Computed values

| crystal | system | method | remark | result |
|---|---|---|---|---|
| non-crystalline In–Ga–Zn oxide with [In]:[Ga]:[Zn] = 2:3:1 | O atom (bonded to 2 In and 1 Ga at 1.83 to 2.15 Å), quenched, defect-free, sample ID 5 | HSE06 on r2SCAN geometries | such values missed their lab check; a learned potential made the glass | electric quadrupole coupling constant C_Q of the O-17 nucleus 6.39 MHz |
| non-crystalline In–Ga–Zn oxide with [In]:[Ga]:[Zn] = 2:1:3 | O atom (bonded to 2 In, 1 Ga and 1 Zn at 1.87 to 2.43 Å), quenched, defect-free, sample ID 6 | HSE06 on r2SCAN geometries | such values missed their lab check; a learned potential made the glass | electric quadrupole coupling constant C_Q of the O-17 nucleus -3.36 MHz |
| non-crystalline In–Ga–Zn oxide with [In]:[Ga]:[Zn] = 1:4:1 | O atom (bonded to 2 Ga and 1 Zn; 3.00 Å from the defect) (the lower in coupling of 2 such) at an O vacancy holding one H (charge +1; as H on metal; the missing O was bonded to 1 In, 2 Ga and 1 Zn; nearest metals Ga at 1.8 Å, In at 2.3 Å, Ga at 2.8 Å, Zn at 2.9 Å and Zn at 3.2 Å) | HSE06 on r2SCAN geometries | such values missed their lab check; a learned potential made the glass | electric quadrupole coupling constant C_Q of the O-17 nucleus 5.14 MHz |
| non-crystalline In–Ga–Zn oxide with [In]:[Ga]:[Zn] = 3:2:1 | O atom (bonded to 3 In and 1 Zn at 2.11 to 2.22 Å), quenched, defect-free, sample ID 6 | HSE06 on r2SCAN geometries | such values missed their lab check; a learned potential made the glass; the sign means little, as η is near 1 | electric quadrupole coupling constant C_Q of the O-17 nucleus -3.56 MHz |
| indium zinc oxide (amorphous, 1 In per 5 Zn) | O atom (bonded to 1 In and 3 Zn; 3.52 Å from the defect) at interstitial H (charge -1; as a hydroxyl; nearest metals Zn at 2.5 Å, Zn at 2.5 Å, Zn at 2.5 Å, Zn at 2.6 Å and Zn at 3.1 Å) | HSE06 on r2SCAN geometries | such values missed their lab check; a learned potential made the glass; it may ionize in a larger cell; metals trap two of the electrons, and in HSE06 such forms are almost never as stable as charge +1 | electric quadrupole coupling constant C_Q of the O-17 nucleus 3.18 MHz |
| gallium zinc oxide (amorphous, 5 Ga per 1 Zn) | O atom (bonded to 3 Ga at 1.82 to 1.93 Å), quenched, defect-free, sample ID 8 | HSE06 on r2SCAN geometries | such values missed their lab check; a learned potential made the glass | electric quadrupole coupling constant C_Q of the O-17 nucleus 5.75 MHz |
| indium gallium oxide (amorphous, 2 In per 1 Ga) | O atom (bonded to 1 In and 2 Ga; 3.13 Å from the defect) at an O vacancy holding one H (charge +1; as H on metal; the missing O was bonded to 2 In and 1 Ga; nearest metals Ga at 1.9 Å, In at 2.1 Å, In at 2.4 Å, Ga at 3.0 Å and In at 3.1 Å) | LAK on r2SCAN geometries | such values missed their lab check; a learned potential made the glass | electric quadrupole coupling constant C_Q of the O-17 nucleus 4.96 MHz |
| indium gallium oxide (amorphous, 1 In per 5 Ga) | O atom (bonded to 3 Ga at 1.82 to 1.97 Å), quenched, defect-free, sample ID 4 | HSE06 on r2SCAN geometries | such values missed their lab check; a learned potential made the glass | electric quadrupole coupling constant C_Q of the O-17 nucleus 4.85 MHz |
| amorphous In-Ga oxide (In:Ga = 1:1) | O atom (bonded to 2 In and 1 Ga at 1.80 to 2.18 Å), defect-free, quenched sample 6 | HSE06 on r2SCAN geometries | such values missed their lab check; a learned potential made the glass | electric quadrupole coupling constant C_Q of the O-17 nucleus 5.67 MHz |
| amorphous Ga-Zn oxide (Ga:Zn = 2:1) | O atom (bonded to 3 Ga; 2.65 Å from the defect) at an O vacancy holding two H (charge +2; as one H on metal and a hydroxyl; the missing O was bonded to 2 Ga and 1 Zn; nearest metals Zn at 1.7 Å, Ga at 1.8 Å, Ga at 3.1 Å, Ga at 3.3 Å and Ga at 3.3 Å) | HSE06 on r2SCAN geometries | such values missed their lab check; a learned potential made the glass; includes a lasting rearrangement of the glass | electric quadrupole coupling constant C_Q of the O-17 nucleus 5.56 MHz |
| non-crystalline In–Ga–Zn oxide with [In]:[Ga]:[Zn] = 3:1:1 | O atom (bonded to 1 In, 1 Ga and 2 Zn; to 1 In, 1 Ga and 1 Zn without the defect; 2.96 Å from the defect) at an O vacancy with one H 2.7 Å away (charge -1; as H on metal; the missing O was bonded to 2 In and 1 Ga; the metals nearest to the vacant site are In at 1.5 Å, Ga at 1.7 Å, In at 2.9 Å, Zn at 3.2 Å and In at 3.3 Å) | HSE06 on r2SCAN geometries | such values missed their lab check; a learned potential made the glass; metals trap two of the electrons, and in HSE06 such forms are almost never as stable as charge +1; includes a lasting rearrangement of the glass | electric quadrupole coupling constant C_Q of the O-17 nucleus 4.75 MHz |
| non-crystalline In–Ga–Zn oxide with [In]:[Ga]:[Zn] = 1:2:1 | O atom (bonded to 2 Ga and 1 Zn; 2.35 Å from the defect) at an O vacancy with one H 3.3 Å away (charge -1; as H on metal; the missing O was bonded to 2 Ga and 1 Zn; the metals nearest to the vacant site are In at 1.5 Å, Ga at 1.8 Å, Zn at 2.1 Å, In at 3.2 Å and Ga at 3.3 Å) | LAK on r2SCAN geometries | such values missed their lab check; a learned potential made the glass; metals trap two of the electrons, and in HSE06 such forms are almost never as stable as charge +1 | electric quadrupole coupling constant C_Q of the O-17 nucleus 5.04 MHz |
| InGaZnO$_4$ (amorphous, quench rate = 3 K/ps) | O atom (bonded to 1 In and 3 Zn; 2.66 Å from the defect) at interstitial H (charge +1; as a hydroxyl; nearest metals Ga at 2.4 Å, Zn at 2.5 Å, In at 2.6 Å, In at 3.1 Å and Zn at 3.1 Å) | r²SCAN | such values missed their lab check; a learned potential made the glass | electric quadrupole coupling constant C_Q of the O-17 nucleus 3.16 MHz; quadrupole asymmetry parameter η 0.52 |
| indium zinc oxide (amorphous, 1 In per 3 Zn) | O atom (bonded to 1 In and 3 Zn at 1.91 to 2.13 Å), quenched, defect-free, sample ID 7 | HSE06 on r2SCAN geometries | such values missed their lab check; a learned potential made the glass; the sign means little, as η is near 1 | electric quadrupole coupling constant C_Q of the O-17 nucleus 2.05 MHz |
| indium gallium oxide (amorphous, 1 In per 2 Ga) | O atom (bonded to 1 In and 2 Ga; 3.85 Å from the defect) at interstitial H (charge -1; as a hydroxyl; nearest metals Ga at 2.4 Å, In at 2.6 Å, Ga at 2.7 Å, Ga at 2.8 Å and Ga at 3.1 Å) | HSE06 on r2SCAN geometries | such values missed their lab check; a learned potential made the glass; metals trap two of the electrons, and in HSE06 such forms are almost never as stable as charge +1; includes a lasting rearrangement of the glass | electric quadrupole coupling constant C_Q of the O-17 nucleus 5.41 MHz |
| non-crystalline In–Ga–Zn oxide with [In]:[Ga]:[Zn] = 1:1:2 | O atom (bonded to 1 In and 2 Zn at 1.94 to 2.09 Å), quenched, defect-free, sample ID 7 | r²SCAN | such values missed their lab check; a learned potential made the glass; the sign means little, as η is near 1 | electric quadrupole coupling constant C_Q of the O-17 nucleus 4.34 MHz; quadrupole asymmetry parameter η 0.90 |
| amorphous In2O3 | O atom (bonded to 4 In at 2.10 to 2.33 Å) (the lower in coupling of 2 such), defect-free, quenched sample 5 | r²SCAN | such values missed their lab check; a learned potential made the glass | electric quadrupole coupling constant C_Q of the O-17 nucleus -3.40 MHz; quadrupole asymmetry parameter η 0.59 |
| amorphous In-Ga-Zn oxide (In:Ga:Zn = 2:1:2) | O atom (bonded to 2 In, 1 Ga and 1 Zn; 2.60 Å from the defect) at an O vacancy with one H 2.3 Å away (charge -1; as H on metal; the missing O was bonded to 2 In and 1 Zn; the metals nearest to the vacant site are In at 1.6 Å, In at 1.8 Å, Zn at 2.3 Å, Zn at 2.8 Å and Zn at 3.3 Å) | LAK on r2SCAN geometries | such values missed their lab check; a learned potential made the glass; metals trap two of the electrons, and in HSE06 such forms are almost never as stable as charge +1 | electric quadrupole coupling constant C_Q of the O-17 nucleus -2.82 MHz |
| indium zinc oxide (amorphous, 1 In per 1 Zn) | O atom (bonded to 2 In and 2 Zn; 3.89 Å from the defect) at interstitial H (charge -1; as a hydroxyl; nearest metals Zn at 2.6 Å, Zn at 2.6 Å, In at 2.7 Å, In at 2.7 Å and Zn at 3.0 Å) | r²SCAN | such values missed their lab check; a learned potential made the glass; it may ionize in a larger cell; metals trap two of the electrons, and in HSE06 such forms are almost never as stable as charge +1; includes a lasting rearrangement of the glass; the sign means little, as η is near 1 | electric quadrupole coupling constant C_Q of the O-17 nucleus 2.44 MHz; quadrupole asymmetry parameter η 0.97 |
| indium zinc oxide (amorphous, 5 In per 1 Zn) | O atom (bonded to 4 In; 3.02 Å from the defect) at an O vacancy holding one H (charge +1; as H on metal; the missing O was bonded to 4 In; nearest metals In at 2.1 Å, In at 2.2 Å, In at 2.2 Å, In at 2.4 Å and In at 3.8 Å) | LAK on r2SCAN geometries | such values missed their lab check; a learned potential made the glass; includes a lasting rearrangement of the glass | electric quadrupole coupling constant C_Q of the O-17 nucleus 1.96 MHz |
| indium gallium oxide (amorphous, 3 In per 1 Ga) | O atom (bonded to 2 In and 1 Ga; 3.62 Å from the defect) at interstitial H (charge -1; as H on metal; nearest metals In at 1.9 Å, In at 1.9 Å, In at 2.4 Å, In at 3.1 Å and In at 3.2 Å) | r²SCAN | such values missed their lab check; a learned potential made the glass; usually not the lowest form at this charge | electric quadrupole coupling constant C_Q of the O-17 nucleus 5.02 MHz; quadrupole asymmetry parameter η 0.71 |
| non-crystalline In–Ga–Zn oxide with [In]:[Ga]:[Zn] = 1:3:6 | O atom (bonded to 4 Zn; 3.08 Å from the defect) at interstitial H (charge -1; as a hydroxyl; nearest metals Zn at 2.4 Å, Ga at 2.4 Å, Zn at 2.5 Å, Zn at 2.6 Å and Ga at 2.6 Å) | r²SCAN | such values missed their lab check; a learned potential made the glass; metals trap two of the electrons, and in HSE06 such forms are almost never as stable as charge +1; includes a lasting rearrangement of the glass | electric quadrupole coupling constant C_Q of the O-17 nucleus 3.92 MHz; quadrupole asymmetry parameter η 0.32 |
| non-crystalline In–Ga–Zn oxide with [In]:[Ga]:[Zn] = 5:1:6 | O atom (bonded to 3 In and 1 Ga; 3.33 Å from the defect) at interstitial H (charge -1; as a hydroxyl; nearest metals Zn at 2.5 Å, Zn at 2.6 Å, Ga at 2.6 Å, Zn at 2.7 Å and Zn at 3.0 Å) | r²SCAN | such values missed their lab check; a learned potential made the glass; it may ionize in a larger cell; metals trap two of the electrons, and in HSE06 such forms are almost never as stable as charge +1; includes a lasting rearrangement of the glass; the sign means little, as η is near 1 | electric quadrupole coupling constant C_Q of the O-17 nucleus 3.11 MHz; quadrupole asymmetry parameter η 0.91 |
| am-Ga$_2$O$_3$ | O atom (bonded to 3 Ga at 1.83 to 2.01 Å) (the 4th highest in coupling of 5 such), quenched, defect-free, sample ID 6 | HSE06 on r2SCAN geometries | such values missed their lab check; a learned potential made the glass | electric quadrupole coupling constant C_Q of the O-17 nucleus 5.13 MHz |